Calculated properties

DFT-r2SCAN gives the (10$\bar{1}$0) face of gold bismuth antimonide AuBi$_{2}$Sb (R$\bar{3}$m) (3.7 Å thin film) an average nearest-neighbour interatomic distance of 2.803 Å, a z$_{max}$ − z$_{min}$ of the slab's atomic positions of 2.957 Å and a minimum atomic pair distance r$_{min}$ of 2.681 Å.